* Si–Ge bond oxidation in SiH2(GeH3)-GeH3 (SiGe cluster model) by aqueous H2O2, 6 further explicit waters, etchant at 1 mol/L, multistep oxidation: ωB97M-V/C-PCM//B3LYP-D4 (remark: this method missed its lab check; a structure keeps a stray imaginary mode) free energy of the product complex with respect to the isolated reactants at 25 °C -380.0 kJ/mol
* ordered Hf0.5Zr0.5O2 in Pc, La-vacancy pair (La_Hf–V_O), polar orthorhombic phase, Hf and Zr in alternate (001) planes, charge -2, spin 1/2, on the O site with 2 Hf and 1 Zr at a mean 2.11 Å, about C1 symmetry, nucleus: Zr with 7 O at 2.00 to 2.29 Å, with the most spin: DD-PBE0 on HSE06 geometries site spin magnetisation (Voronoi-cell integration) 0.238 electrons
* single Cl atom on a freestanding h-BN monolayer with one N vacancy, the relaxed defect's two sides differ, and one is called the upper, at the transition state for passing through: r2SCAN+rVV10 theoretical band gap at Γ for a periodic sheet of 71 atoms 1.87 eV
* amorphous HfO2 surface at a coverage of 6.7 OH per nm², surface Hf atom (bonded to 6 O, and to Cl of the adsorbate; 3.1 Å below the adsorbate-free surface's top heavy atom) beside intact adsorbed GeCl4, coverage 0.84 per nm²: HSE06 ΔSCF on r2SCAN+rVV10 geometries (remark: its lab check passed, but had no case like this; one small patch, and a learned potential made the glass; at best metastable, as a reacted form is lower; less sure for a transition metal in a compound) Hf 4f7/2 core-level shift with respect to the substrate line 0.59 eV
* 2H-MoSe2 in P63/mmc, Pt dopant on a Mo site: DFT-HSE06 E_ZPL (electron capture, initial charge 0) 0.73 eV, E_rel (e⁻ capture at q = 0) 0.05 eV, vertical emission energy for radiative electron capture by the 0 state 0.68 eV, PL band width W(300 K) for electron capture by the 0 state 0.12 eV
* clean Mo(110) surface, band of the in-plane vibration of H bonded to three Mo (the highest in wavenumber of 3 such; one mode per cell) at the reacting site before the step SiH2* → SiH* + H* (earlier: SiH4 dissociates at its bond to H, then the fragment gives H to the face), 1.1 nm² cell: rev-vdW-DF2 (remark: not checked against measurements) absolute IR intensity A per cell (E-field perpendicular to the surface) 0.2 km/mol
* the aqueous cleavage of the Si-O bond of SiF3-OSiH3 (a cluster model of SiO2) by H3PO4 with H3O⁺, 3 further explicit waters, etchant at 1 mol/L, its parts already together, associative path: ωB97M-V/C-PCM//B3LYP-D4 (remark: this method missed its lab check) Gibbs energy change ΔG for forming the prereaction complex from the separated reactants at 25 °C 43.3 kJ/mol, G(TS1) − G(separated reactants) for Si–O formation at 25 °C 55.2 kJ/mol, G(first intermediate, adduct) − G(separated reactants) at 25 °C 41.3 kJ/mol, Gibbs energy ΔG of transition state 2 (transfer of hydrogen) relative to the infinitely separated reactants at 25 °C 59.6 kJ/mol, ΔG of the second intermediate vs. separated reactants (adduct, 25 °C) 51.8 kJ/mol, free energy of the product complex with respect to the isolated reactants at 25 °C 49.4 kJ/mol
* Ga vacancy near the Al2O3/In0.5Ga0.5As(001) (As-terminated) interface, 2.4 Å into the In0.5Ga0.5As from interface 2, the lower As-terminated (001) face of In0.5Ga0.5As against Al2O3, at a site bonded to 4 As: DFT-HSE06 (remark: one site in one model; the defect moves or rebonds away from this site) net spin moment of the cell at charge +1 0.00 μB, shortest As···As separation across the vacancy, charge state +1 2.41 Å
* surface-hydroxylated (0001) α-Al2O3 (areal density of bridging OH = 15.3 nm⁻²), surface O atom (bonded to H and 2 Al, and to Hf of the adsorbate; level with the adsorbate-free surface's top heavy atom) beside the adsorbed product of the step O-H* + O-Hf(OH)3* → (O)2Hf(OH)2* + H2O (earlier: HfCl4 binds at O-H and loses Cl as HCl, then H2O replaces the grafted group's Cl with OH, releasing HCl (three times)), coverage 0.73 per nm²: r2SCAN+rVV10 (remark: the product may have lower forms) bonded O–H distance 0.97 Å, shortest O–Al bond length 1.87 Å, longest O-Al bond distance 2.04 Å, O–Hf(ads) bond length 2.24 Å
* amorphous In-Ga-Zn oxide (In:Ga:Zn = 1:3:6), O atom (neighbours Zn at 1.93 Å (which has 4 O), Zn at 1.97 Å (4 O), Zn at 1.98 Å (3 O), Zn at 2.01 Å (3 O); 1.94 Å from the defect) at an O vacancy with one H 4.2 Å away (charge -1; as H on metal; the missing O was bonded to 1 Ga and 3 Zn; the metals nearest to the vacant site are Zn at 1.4 Å, Zn at 1.4 Å, Zn at 1.6 Å, Zn at 3.4 Å and Zn at 3.4 Å): HSE06 on r2SCAN geometries (remark: such values missed their lab check; a learned potential made the glass; metals trap two of the electrons, and in HSE06 such forms are almost never as stable as charge +1; the sign means little, as η is near 1) NQCC C_Q for ¹⁷O -2.27 MHz, quadrupolar asymmetry 0.85
* Sb-site-doped GaSb (F-43m) with 2.7×10²⁰ C atoms per cm³ (1.56% of that sublattice), periodic array of neutral dopants, at the undoped r2SCAN+rVV10 lattice, no spin-orbit coupling: DFT-r2SCAN (remark: not checked against measurements) free holes per dopant 1
* normal Si-Si bond near the SiO2/Si0.25Ge0.75(001) interface (relaxed Si0.25Ge0.75), 0.7 Å into the Si0.25Ge0.75 from interface 2, total charge 0, reaction: Si-Si + HF → Si-F + H-Si: r2SCAN + harmonic transition-state theory (remark: one path at one site in one model; an end point may not be fully relaxed; only H's modes are counted; no tunnelling; not checked against measurements) kf,H/kf,D at 125 °C 4.5, kf,H/kf,D at 400 °C 2.6, reverse H/D kinetic isotope effect at 125 °C 2.2, reverse H/D kinetic isotope effect at 400 °C 1.7